First-principles data

Crystal, Symmetry, Case, Functional, Remark, Formation energy [eV]
PtPd2, I4/mmm, "neutral Pt vacancy, 27-atom cell, Pt-rich", DFT-PBE, -, 1.22
Ge2SiC, Pmn21, "neutral H_i center, 32-atom cell, from the pure elements", DFT-r2SCAN, doubtful: it includes the strain energy of another functional's geometry, 0.40
silicon, I41/amd, "neutral Si_i center, under +1% of biaxial strain in the (001) plane, 32-atom cell, from the pure elements", GFN1-xTB (tight binding), -, 3.48
InAlO3, R3m, "neutral Al_i center, 35-atom cell, from the pure elements", PBE+D3, doubtful: it includes the strain energy of another functional's geometry, 2.51
rock-salt barium sulphide, Fm-3m, "neutral V_S center, 32-atom cell, S-rich", SevenNet-0+D3(BJ) (machine-learned potential), -, 3.63
InGaAlN3, P3m1, "neutral Ga vacancy (site 1 of 2), 36-atom cell, from the pure elements", DFT-PBEsol, -, 7.36
Si5C, C2/m, "neutral Si vacancy (site 4 of 5), 24-atom cell, C-rich", RPBE, -, 2.38
Ta4GeC3, P-43m, "neutral V_C center, 64-atom cell, from the pure elements", PET-OMat-S (machine-learned potential), -, 1.72
LaSc3N4, Cmmm, "neutral V_La center, 32-atom cell, from the pure elements", optB88-vdW, doubtful: it includes the strain energy of another functional's geometry, 6.22
BaAu2, P6/mmm, "neutral V_Au center, 36-atom cell, Ba-rich", PET-MAD-S 1.6 (machine-learned potential), -, -0.30
TiTaNbC3, I4mm, "neutral V_Ti center, 30-atom cell, from the pure elements", DFT (LDA), -, 6.50
AlPS2Se2, P-4, "neutral P_i center, 24-atom cell, from the pure elements", PBE+D3, doubtful: it includes the strain energy of another functional's geometry, 1.22